Q: What does harmonic transition-state theory on optB88-vdW//rev-vdW-DF2 give for the elementary step CH3CH(CH3)NCCH3* + * → CH3C(CH3)NCCH3* + H* on NiAl(100) with Al termination (remark: the same calculation in rev-vdW-DF2 missed its lab check on barriers)?
A: The base-10 logarithm of the forward reaction rate constant in s⁻¹ at 200 °C is 4.2, the base-10 logarithm of the forward reaction rate constant in s⁻¹ at 300 °C is 5.7, the base-10 logarithm of the forward reaction rate constant in s⁻¹ at 400 °C is 6.7 and the log10(k_rev/s⁻¹) at 300 °C, per site at unit coverages is 7.3.

Q: What does r²SCAN+rVV10//rev-vdW-DF2 give for the elementary step CH2CH2N(CH2)CH2* + * → CH2CHN(CH2)CH2* + H* on Ni2Al3(10-11) with Al termination (remark: the same calculation in rev-vdW-DF2 missed its lab check)?
A: The activation barrier relative to the adsorbed reactant is 1.04 eV.

Task: estimate the DFT-r2SCAN result for an O atom (of a hydroxyl; neighbours Ga at 1.88 Å (which has 4 O), Zn at 2.02 Å (4 O); H at 0.980 Å; 0.98 Å from the defect) at interstitial H (charge +1; as a hydroxyl; nearest metals Ga at 2.4 Å, Zn at 2.4 Å, Ga at 2.6 Å, Ga at 3.1 Å and Ga at 3.3 Å) in amorphous Ga-Zn oxide (Ga:Zn = 2:1) (remark: not checked against measurements; a learned potential made the glass; without the cell's charged background, about 0.2 eV higher per unit of positive charge; with the core hole its sign may differ).
Answer: initial-state O 1s core-level binding energy shift relative to the O average in the defect-free film 0.95 eV and initial-state chemical shift of the O 1s XPS binding energy from the same atom's defect-free value 1.39 eV

Q: What does HISS give for a Mo atom occupying an Al lattice site in α-Al2O3 (#167) (net spin moment: 0 μB for charge -3, 1 μB for charge -4, metastable defect configuration for charge -3) (remark: a lower electronic state was found; an unsure charge correction; such values missed their lab check)?
A: The lattice relaxation energy in charge state -3, starting from the relaxed structure of charge state -4 is 1.12 eV, the HR factor, q = -3, starting at the q = -4 geometry is 15, the effective vibrational energy ħΩ of the charge -3 state along the -3/-4 configuration coordinate is 66 meV, the lattice relaxation energy in charge state -4, starting from the relaxed structure of charge state -3 is 1.12 eV, the HR factor, q = -4, starting at the q = -3 geometry is 15 and the effective vibrational energy ħΩ of the charge -4 state along the -3/-4 configuration coordinate is 66 meV.

Task: estimate the HSE06 on r²SCAN geometries result for an In atom (with a share of the trapped electrons; neighbours O at 2.11, 2.18, 2.22 and 2.47 Å; nearest metal Ga at 2.68 Å; 3.66 Å from the defect) at interstitial H (charge -1; as a hydroxyl; nearest metals Ga at 2.2 Å, Ga at 2.3 Å, Ga at 2.3 Å, Ga at 2.6 Å and Ga at 2.7 Å) in a-In-Ga-O (cation ratio In:Ga = 1:5) (remark: such values missed their lab check, which had only other elements; a learned potential made the glass; metals trap two of the electrons, and in HSE06 such forms are almost never as stable as charge +1; includes a lasting rearrangement of the glass).
Answer: ¹¹⁵In C_Q -295 MHz and electric field gradient asymmetry parameter 0.60

Task: estimate the r²SCAN on r²SCAN+rVV10 geometries result for a surface O atom (bonded to H and Zn, and to Si of the adsorbate; 0.6 Å above the adsorbate-free surface's top heavy atom) beside intact adsorbed trisilylamine on hydroxyl-terminated wurtzite ZnO(0001) with bridging OH at a surface density of 5.6 nm⁻² (adsorbed at an areal density of 0.92/nm²) (remark: the slab has an unscreened polarization field; at best metastable, as a reacted form is lower; a bond of the surface opens).
Answer: ground-state partial charge on O from Bader analysis -1.42 e and net Bader charge of the core-ionized oxygen atom, core-hole charge included -0.97 e

Q: What does DFT-r2SCAN give for F on O's site next to Lu on Hf's site in monoclinic HfO2 (P21/c) (charge 0, on the O site with 3 Hf at 2.04 to 2.14 Å) (remark: such values missed their lab check)?
A: The O 1s XPS binding energy shift from the pristine host (initial-state approximation, one atom 2.2 Å away from the defect center) is -0.05 eV, the O 1s binding-energy shift from the defect-free crystal in the initial-state approximation (average of 2 atoms 2.3 Å from the defect center) is -0.26 eV, the O 1s XPS binding energy shift from the pristine host (initial-state approximation, one atom 2.7 Å away from the defect center) is -0.25 eV, the O 1s XPS binding energy shift from the pristine host (initial-state approximation, one atom 2.9 Å away from the defect center) is -0.19 eV, the O 1s XPS binding energy shift from the pristine host (initial-state approximation, one atom 3.1 Å away from the defect center) is 0.08 eV and the initial-state O 1s ΔBE referenced to the defect-free host (1 atom, distance to defect center 3.3 Å, algebraic minimum over 2 nonequivalent sites at that distance) is -0.06 eV.

Q: What does harmonic transition-state theory on optB88-vdW//rev-vdW-DF2 give for the reaction CoH* + H* → Co* + H2* on Co/Si-terminated CoSi2(110) (remark: the same calculation in rev-vdW-DF2 missed its lab check on barriers; only an estimate, as no saddle converged)?
A: The log10 of the forward rate constant in site⁻¹ s⁻¹ at 200 °C and unit coverages is 9.2, the log10 of the forward rate constant in site⁻¹ s⁻¹ at 300 °C and unit coverages is 9.9, the log10 of the forward rate constant in site⁻¹ s⁻¹ at 400 °C and unit coverages is 10.4 and the log10(k_rev/s⁻¹) at 300 °C, per site at unit coverages is 9.7.

Q: What does DFT-PBEsol give for Mg-doped polar orthorhombic Hf0.75Zr0.25O2 (Pca2₁) with Mg on 3.12% of cation sites and charge-compensating vacancies on 1.56% of O sites (0 GPa, Hf23Zr8MgO63 quasirandom supercell, single configuration, single domain, 1-axis on the long axis, 3-axis on the polarization vector as defined from cubic fluorite) (remark: not checked against measurements)?
A: The elastic modulus C11 is 367 GPa, the elastic modulus C22 is 380 GPa, the elastic modulus C33 is 379 GPa, the elastic modulus C23 is 127 GPa, the elastic modulus C13 is 114 GPa and the elastic modulus C12 is 144 GPa.

Task: estimate the DFT-PBEsol result for the band of the Si-O stretch of OH bonded to Si (mixed with the motion of the slab's own bonds; bend of OH bonded to Si; 6 modes per cell) at the reacting site after the step O-SiMe3* + WF6 → O-WF5* + SiMe3F (earlier: SiMe3(NMe2) binds at O-H and loses NMe2 as HNMe2) on α-cristobalite SiO2(101) surface with 4.9 single silanol groups per nm² (lateral cell size 1.6 nm²) (remark: not checked against measurements; the product may have lower forms).
Answer: IR intensity per cell from the dynamic dipole normal to the surface 85 km/mol

Task: estimate the DFT-r2SCAN result for chlorine substituting for oxygen in amorphous indium gallium zinc oxide (In:Ga:Zn = 10:1:1) (at the oxygen site whose three bonds to indium measured 2.01, 2.12 and 2.14 Å before defect formation) (remark: a learned potential made the glass; not checked against measurements; one site in one model; includes a lasting rearrangement of the glass).
Answer: Fermi level, counted upwards from the conduction band minimum, at which the ion takes two electrons and parts into a neutral O vacancy and a distant ion (charge +1) 0.69 eV

Q: What does HSE06 on r²SCAN geometries give for a Zn atom (neighbours O at 1.89, 1.96 and 1.97 Å; H at 1.73 Å; nearest metal In at 2.98 Å; 1.73 Å from the defect) at interstitial H (charge -1; as H on metal; nearest metals Zn at 1.7 Å, In at 2.1 Å, In at 2.2 Å, In at 3.0 Å and In at 3.0 Å) in a-In-Zn-O (cation ratio In:Zn = 2:1) (remark: such values missed their lab check; a learned potential made the glass; usually not the lowest form at this charge)?
A: The ⁶⁷Zn NQCC (C_Q) is 20.8 MHz and the electric field gradient asymmetry parameter is 0.50.

Q: What does RPBE//rev-vdW-DF2 give for AlH2(Me-amd) adsorbed on Al/Ru-terminated RuAl(110) (Me-amd: N,N'-dimethylacetamidinate) (remark: the same calculation in rev-vdW-DF2 missed its lab check on binding energies)?
A: The Gibbs adsorption energy within the harmonic approximation at 200 °C and 10 Pa is -1.75 eV, the Gibbs adsorption energy within the harmonic approximation at 300 °C and 10 Pa is -1.48 eV and the Gibbs adsorption energy within the harmonic approximation at 400 °C and 10 Pa is -1.22 eV.

Q: What does LAK on r²SCAN geometries give for a Zn atom (neighbours O at 1.95, 1.96 and 1.98 Å; nearest metal Zn at 2.72 Å; 1.78 Å from the defect) with the most spin in its sphere at an O vacancy (charge +1; the missing O was bonded to 4 Zn; nearest metals Zn at 1.8 Å, Zn at 2.1 Å, Zn at 3.1 Å, Zn at 3.2 Å and In at 3.4 Å) in amorphous oxide with a metal composition of In:Ga:Zn = 1:1:4 (remark: a learned potential made the glass; it may ionize in a larger cell; this form is never the stable one in HSE06)?
A: The spin-up minus spin-down s-electron count in the atomic PAW sphere is 0.063 electrons, the p-projected spin density integrated over the atomic PAW sphere is 0.054 electrons and the d component of the site-projected spin magnetisation (PAW sphere) is 0.004 electrons.

Task: estimate the optB88-vdW//rev-vdW-DF2 result for the reaction Sc(Me-amd)Cp2* → Sc(CH3NC(CH3)NCH2)Cp2* + H* on Al/Sc-terminated Al3Sc(111) precovered with 15.3 Al per nm² (2.03 nm² cell, Me-amd: N,N'-dimethylacetamidinate) (remark: the same calculation in rev-vdW-DF2 missed its lab check on clean surfaces' barriers; the surface itself rearranges; the layer rearranges into a higher form than its reference, and a lower one may exist; the clean surface was searched harder than the layer; only an estimate, as no saddle converged).
Answer: change in apparent activation energy relative to the clean surface, both measured from the gas phase 0.41 eV

Task: estimate the LAK on r²SCAN geometries result for a Zn atom (bonded to 4 O; to 3 O without the defect; 2.51 Å from the defect) at an O vacancy holding one H (charge -1; as H on metal; the missing O was bonded to 3 Ga; nearest metals Ga at 1.5 Å, Ga at 1.9 Å, Ga at 2.0 Å, Zn at 2.5 Å and Zn at 3.4 Å) in a-Ga-Zn-O (cation ratio Ga:Zn = 1:2) (remark: such values missed their lab check; a learned potential made the glass; it may ionize in a larger cell; metals trap two of the electrons, and in HSE06 such forms are almost never as stable as charge +1).
Answer: ⁶⁷Zn NQCC (C_Q) 36.7 MHz

Task: estimate the DFT-HSE06 result for interstitial H next to a S atom occupying an As lattice site in ZB GaAs (net spin moment: 0 μB for charge +2, 1 μB for charge +1, metastable defect configuration for charge +2) (remark: one charge is never the lowest (negative U); the pair isn't bound at some charges).
Answer: mass-weighted displacement ΔQ between charge states +2 and +1 3.59 amu^½ Å and largest atomic displacement between the +2 and +1 charge states 0.36 Å

Q: What does TASK give for P on Si's site with added H near the interface of nitrided SiO2 on 4H-SiC(11-20) (2.2 Å into the 4H-SiC from interface 1) (remark: one site in one model; shallow levels aren't counted; its depth differs with its charge)?
A: The trap charge state in equilibrium with EF at Ev of 4H-SiC is 2 e and the q(EF = EC), 4H-SiC is 0.00 e.

Q: What does r²SCAN on HSE06 geometries give for Os on Ti's site in rutile TiO2 (P42/mnm) (charge 0, spin 1, about D2h symmetry, nucleus: Os with 6 O at 1.95 to 2.01 Å, part of the defect and with the most spin)?
A: The Voronoi spin population of the atom is 1.352 electrons.

Task: estimate the r²SCAN with HSE06 band edges result for interstitial Ni in MgZnO2 (#26) (alloy with ordered site occupancies, growth conditions best suited to forming the defect, μ_Ni − μ_Ni(elemental) = 0 eV) (remark: a lower state may be missing; an unsure finite-size correction; not checked against measurements).
Answer: formation energy E_f of the defect with charge +4 for a Fermi level at the top of the valence band -1.16 eV, formation energy E_f of the defect with charge +3 for a Fermi level at the top of the valence band -1.66 eV, formation energy E_f of the defect with charge +2 for a Fermi level at the top of the valence band -1.98 eV and formation energy (EF = Eg/2) 1.88 eV

Q: What does rev-vdW-DF2//r²SCAN+rVV10 give for the reaction F(g) → F(surface) on initially bare cubic TaN(100), after adsorbing 2.6 F per nm² (0.77 nm² cell) (remark: not checked against measurements; the starting surface has a lower form)?
A: The average reaction energy from zero to this coverage is -5.76 eV.

Task: estimate the LAK on r²SCAN geometries result for a Zn atom (bonded to 4 O; to 5 O without the defect; 2.53 Å from the defect) at an O vacancy (charge 0; the missing O was bonded to 2 In and 2 Zn; nearest metals In at 1.5 Å, In at 2.0 Å, Zn at 2.5 Å, Zn at 2.9 Å and Zn at 3.0 Å) in amorphous In-Zn oxide (In:Zn = 1:3) (remark: such values missed their lab check; a learned potential made the glass; includes a lasting rearrangement of the glass).
Answer: ⁶⁷Zn NQCC (C_Q) -16.2 MHz

Q: What does DFT-r2SCAN give for AlAs (space group F-43m) doped with Mg to 1.4×10²¹ cm⁻³ (6.25% substitution of Al) (neutral dopants in a periodic supercell, undoped r2SCAN lattice parameters, without SOC) (remark: not checked against measurements)?
A: The free-hole count per dopant is 1.

Task: estimate the DD-PBE0 on r²SCAN geometries result for a single interstitial Ir atom in a-Si2N2O (charge state q = +2, electron chemical potential at midgap, average over the cells' most stable sites) (remark: not checked against measurements; a learned potential made the glass; the guest binds to a flaw of the glass in some cells).
Answer: solution energy relative to a free iridium atom -0.95 eV